{"compound": "TaWMo intermetallic", "space_group": "I4mm", "system": "point defect Ti(Ta), 1 in 9", "method": "GGA-PBEsol", "ΔE_sub [eV]": -0.03}
{"compound": "C16 Zr₂Rh", "system": "point defect Ni(Rh), 1 in 8", "method": "r²SCAN", "ΔE_sub [eV]": 0.80}
{"compound": "Nb4WCN4", "space_group": "P3m1", "system": "S substituting for C, 1 in 4", "method": "PET-MAD-S 1.6 (machine-learned potential)", "ΔE_sub [eV]": 0.25}
{"compound": "L12 AuAg₃", "system": "point defect Pt(Au), 1 in 8", "method": "r²SCAN", "ΔE_sub [eV]": 0.10}